DFT results

Calculations on C12H12CoN10O10S2 in P-1, No. 2 with r²SCAN+rVV10 yield a splitting between the top valence band and the next same-spin band of 0.09 eV and an energy distance to the opposite-spin VBM of 0.27 eV.
Calculations on Ni3(P2O7)2 in P1 with r²SCAN+U yield a splitting between the top valence band and the next same-spin band of 0.04 eV.
Calculations on MnBr2Cl2 in C2/c with r²SCAN+U+rVV10 yield a splitting between the top valence band and the next same-spin band of 0.65 eV.
With r²SCAN+U, we obtain for Zn2Ni11O13 in Immm, No. 71 a splitting between the top valence band and the next same-spin band of 0.00 eV.
With r²SCAN+U, we obtain for orthorhombic terbium chromite a splitting between the top valence band and the next same-spin band of 0.00 eV.
With r²SCAN+U, we obtain for AlNbVO6 in P4_2nm, No. 102 a splitting between the top valence band and the next same-spin band of 0.50 eV.
With r²SCAN+U, we obtain for Ba3Ce2O6 in C2/m, No. 12 a splitting between the top valence band and the next same-spin band of 0.02 eV.
With r²SCAN+U+rVV10, we obtain for Rb3FeBr5 in Ibam, No. 72 a splitting between the top valence band and the next same-spin band of 0.25 eV.
Calculations on chromium(III) fluoride in Pnma, No. 62 with r²SCAN+U yield a splitting between the top valence band and the next same-spin band of 0.00 eV.
With r²SCAN+U, we obtain for Sr3TiMo2O9 in C2, No. 5 a splitting between the top valence band and the next same-spin band of 0.00 eV.
With r²SCAN+U+rVV10, we obtain for Cs4FeSbCl12 in P4/mmm a splitting between the top valence band and the next same-spin band of 0.05 eV.
Calculations on Cs2LiTiSb2 in Ibam, No. 72 with r²SCAN+rVV10 yield a splitting between the top valence band and the next same-spin band of 0.00 eV.
Calculations on Sr2CoSi2O7 in P-42_1m, No. 113 with r²SCAN+U yield a splitting between the top valence band and the next same-spin band of 0.32 eV.
With r²SCAN+rVV10, we obtain for Tl2CeP2S7 in P21/c a splitting between the top valence band and the next same-spin band of 0.00 eV and an energy distance to the opposite-spin VBM of 1.15 eV.
With r²SCAN+U, we obtain for Y5V2O12 in C2/m, No. 12 a splitting between the top valence band and the next same-spin band of 0.92 eV.
With DFT (r2SCAN), we obtain for Fr2HgF5 in P4/mmm, No. 123 a splitting between the top valence band and the next same-spin band of 0.50 eV.
With DFT (r2SCAN), we obtain for BaCoOS in Cmcm, No. 63 a splitting between the top valence band and the next same-spin band of 0.07 eV.
Calculations on Cs2TlMoCl6 in Fm-3m, No. 225 with r²SCAN+U+rVV10 yield a splitting between the top valence band and the next same-spin band of 0.00 eV.
Calculations on Li6NiH8 in Fm-3m, No. 225 with DFT (r2SCAN) yield a splitting between the top valence band and the next same-spin band of 1.10 eV.
With r²SCAN+U, we obtain for K3CrW2O9 in P-3m1, No. 164 a splitting between the top valence band and the next same-spin band of 0.13 eV.
Calculations on Ba4Gd2Cd3S10 in Cmc2_1, No. 36 with r²SCAN+rVV10 yield a splitting between the top valence band and the next same-spin band of 0.00 eV.
Calculations on K4Fe2O5 in P2_1/c, No. 14 with r²SCAN+U yield a splitting between the top valence band and the next same-spin band of 0.00 eV.
Calculations on pyrochlore gadolinium ruthenate with DFT (r2SCAN) yield a splitting between the top valence band and the next same-spin band of 0.00 eV.
With DFT (r2SCAN), we obtain for alluaudite-type KCu4(AsO4)3 a splitting between the top valence band and the next same-spin band of 0.00 eV.